First-principles data

| compound | space group | theory | result |
|---|---|---|---|
| Rb2SSe3U | Immm, No. 71 | r2SCAN+rVV10 | mean net atomic charge of Rb from Bader analysis 0.83 e; mean net atomic charge of U from Bader analysis 2.01 e; mean net atomic charge of Se from Bader analysis -0.90 e; mean net atomic charge of S from Bader analysis -0.96 e |
| Ba2MnO6Pu | Fm-3m, No. 225 | r2SCAN+U | mean net atomic charge of Ba from Bader analysis 1.57 e; mean net atomic charge of Mn from Bader analysis 1.99 e; mean net atomic charge of Pu from Bader analysis 2.38 e; mean net atomic charge of O from Bader analysis -1.25 e |
| CCl6CsLa3 | C2/m, No. 12 | r2SCAN+rVV10 | mean net atomic charge of Cs from Bader analysis 0.89 e; mean net atomic charge of La from Bader analysis 1.76 e; mean net atomic charge of C from Bader analysis -1.42 e; mean net atomic charge of Cl from Bader analysis -0.79 e |
| C29H28O4 | I-4, No. 82 | r2SCAN+rVV10 | mean net atomic charge of C from Bader analysis 0.11 e; mean net atomic charge of H from Bader analysis 0.05 e; mean net atomic charge of O from Bader analysis -1.17 e |
| GaRh6V3 | P21/m, No. 11 | r2SCAN | mean net atomic charge of V from Bader analysis 1.19 e; mean net atomic charge of Rh from Bader analysis -0.68 e; mean net atomic charge of Ga from Bader analysis 0.54 e |
| CRuSnY2 | P4/mmm, No. 123 | r2SCAN | mean net atomic charge of Y from Bader analysis 1.68 e; mean net atomic charge of Ru from Bader analysis -0.43 e; mean net atomic charge of Sn from Bader analysis -1.33 e; mean net atomic charge of C from Bader analysis -1.61 e |
| IrO3Sr | Cmcm, No. 63 | r2SCAN | mean net atomic charge of Sr from Bader analysis 1.60 e; mean net atomic charge of Ir from Bader analysis 1.68 e; mean net atomic charge of O from Bader analysis -1.09 e |
| SrCaPdO3 | C2/m | r2SCAN | mean net atomic charge of Sr from Bader analysis 1.55 e; mean net atomic charge of Ca from Bader analysis 1.57 e; mean net atomic charge of Pd from Bader analysis 0.73 e; mean net atomic charge of O from Bader analysis -1.28 e |
| C6H9NO7S | P-1, No. 2 | r2SCAN+rVV10 | mean net atomic charge of C from Bader analysis 0.03 e; mean net atomic charge of H from Bader analysis 0.42 e; mean net atomic charge of O from Bader analysis -1.10 e; mean net atomic charge of N from Bader analysis 0.38 e; mean net atomic charge of S from Bader analysis 3.40 e |
| IrPdZr3 | Cmcm, No. 63 | r2SCAN | mean net atomic charge of Zr from Bader analysis 1.21 e; mean net atomic charge of Ir from Bader analysis -2.11 e; mean net atomic charge of Pd from Bader analysis -1.29 e |
| BaS2Sn | Pmn21, No. 31 | r2SCAN+rVV10 | mean net atomic charge of Ba from Bader analysis 1.45 e; mean net atomic charge of Sn from Bader analysis 0.97 e; mean net atomic charge of S from Bader analysis -1.21 e |
| Ag3HfZn12 | P4/mmm, No. 123 | r2SCAN | mean net atomic charge of Hf from Bader analysis 1.32 e; mean net atomic charge of Ag from Bader analysis -0.37 e; mean net atomic charge of Zn from Bader analysis -0.02 e |
| Ag5AuLa6 | Cmmm, No. 65 | r2SCAN | mean net atomic charge of La from Bader analysis 1.35 e; mean net atomic charge of Ag from Bader analysis -1.28 e; mean net atomic charge of Au from Bader analysis -1.72 e |
| Cm2SeCl4 | C2/c, No. 15 | r2SCAN+rVV10 | average Bader charge of Cm 1.99 e; mean net atomic charge of Se from Bader analysis -1.10 e; mean net atomic charge of Cl from Bader analysis -0.72 e |
| Se3Y4Zn | Pm-3m, No. 221 | r2SCAN | mean net atomic charge of Y from Bader analysis 1.66 e; mean net atomic charge of Zn from Bader analysis -1.80 e; mean net atomic charge of Se from Bader analysis -1.61 e |
| NiO4Rh | I41md, No. 109 | r2SCAN+U | mean net atomic charge of Ni from Bader analysis 1.51 e; mean net atomic charge of Rh from Bader analysis 1.86 e; mean net atomic charge of O from Bader analysis -0.84 e |
| C26H32N4NiO4P2S4 | P-1 | r2SCAN+rVV10 | mean net atomic charge of N from Bader analysis -1.32 e; mean net atomic charge of H from Bader analysis 0.11 e; mean net atomic charge of Ni from Bader analysis 1.03 e; mean net atomic charge of C from Bader analysis 0.16 e; mean net atomic charge of P from Bader analysis 2.64 e; mean net atomic charge of O from Bader analysis -1.26 e |
| Sr2Ga7Al | P-4m2 | r2SCAN | mean net atomic charge of Sr from Bader analysis 1.37 e; mean net atomic charge of Ga from Bader analysis -0.52 e; mean net atomic charge of Al from Bader analysis 0.91 e |
| Mg2Pt9Ru | P4/mmm, No. 123 | r2SCAN | mean net atomic charge of Mg from Bader analysis 1.66 e; mean net atomic charge of Ru from Bader analysis 0.61 e; mean net atomic charge of Pt from Bader analysis -0.44 e |
| Ce3Cl4O4Pu | P4mm, No. 99 | r2SCAN+U | mean net atomic charge of Ce from Bader analysis 2.12 e; mean net atomic charge of Pu from Bader analysis 2.11 e; mean net atomic charge of O from Bader analysis -1.33 e; mean net atomic charge of Cl from Bader analysis -0.78 e |
| Ga5NiRu4 | P4/mmm, No. 123 | r2SCAN | mean net atomic charge of Ni from Bader analysis -0.28 e; mean net atomic charge of Ru from Bader analysis -0.59 e; mean net atomic charge of Ga from Bader analysis 0.53 e |
| Co2RhTa2 | P4/mbm, No. 127 | r2SCAN | mean net atomic charge of Ta from Bader analysis 1.31 e; mean net atomic charge of Co from Bader analysis -0.91 e; mean net atomic charge of Rh from Bader analysis -0.81 e |
| RbOsO4F | C2/m | r2SCAN | mean net atomic charge of Rb from Bader analysis 0.93 e; mean net atomic charge of Os from Bader analysis 2.91 e; mean net atomic charge of O from Bader analysis -0.77 e; mean net atomic charge of F from Bader analysis -0.77 e |
| Al2Sc3Zn4 | C2/m, No. 12 | r2SCAN | mean net atomic charge of Sc from Bader analysis 1.45 e; mean net atomic charge of Zn from Bader analysis -1.16 e; mean net atomic charge of Al from Bader analysis 0.13 e |
| ScPd4CuGa2 | P4/mmm | r2SCAN | mean net atomic charge of Sc from Bader analysis 1.63 e; mean net atomic charge of Pd from Bader analysis -0.66 e; mean net atomic charge of Cu from Bader analysis 0.22 e; mean net atomic charge of Ga from Bader analysis 0.39 e |
| tetragonal Ruddlesden-Popper Hf2O7Sr3 | - | r2SCAN | mean net atomic charge of Sr from Bader analysis 1.62 e; mean net atomic charge of Hf from Bader analysis 2.67 e; mean net atomic charge of O from Bader analysis -1.45 e |
| Pb4SnPoS4 | R3m | r2SCAN+rVV10 | mean net atomic charge of Pb from Bader analysis 0.99 e; mean net atomic charge of Sn from Bader analysis 0.83 e; mean net atomic charge of Po from Bader analysis -0.61 e; mean net atomic charge of S from Bader analysis -1.05 e |
| Ta3Ge | P42/n | r2SCAN | mean net atomic charge of Ta from Bader analysis 0.50 e; mean net atomic charge of Ge from Bader analysis -1.51 e |
| FeIr5Nb2 | Amm2, No. 38 | r2SCAN | mean net atomic charge of Nb from Bader analysis 1.56 e; mean net atomic charge of Fe from Bader analysis 0.45 e; mean net atomic charge of Ir from Bader analysis -0.71 e |
| PZr3 | P42/n, No. 86 | r2SCAN | mean net atomic charge of Zr from Bader analysis 0.69 e; mean net atomic charge of P from Bader analysis -2.08 e |
| CoFe2O9Sr3 | C2/m, No. 12 | r2SCAN+U | mean net atomic charge of Sr from Bader analysis 1.64 e; mean net atomic charge of Co from Bader analysis 1.75 e; mean net atomic charge of Fe from Bader analysis 1.96 e; mean net atomic charge of O from Bader analysis -1.18 e |
| Nb6PdPt | I4/mmm, No. 139 | r2SCAN | mean net atomic charge of Nb from Bader analysis 0.45 e; mean net atomic charge of Pd from Bader analysis -1.07 e; mean net atomic charge of Pt from Bader analysis -1.65 e |